Calculated properties

| Compound | System | Theory | Remark | Equivalent sphere diameter above which it is more stable than the rutile (P42/mnm) phase (at that phase's density) [nm] |
|---|---|---|---|---|
| Wulff-shaped particle of α-PbO2-type (Pbcn) TiO2 | Δμ(H2O) = -1.0 eV vs. the isolated molecule at 0 K, from bulk and surface energy terms alone | one-shot HSE06 on r2SCAN+rVV10 orbitals and geometries | the same calculation in r2SCAN+rVV10 missed its lab check; probably wrong, as the bulk phases come out in the wrong order | 43 |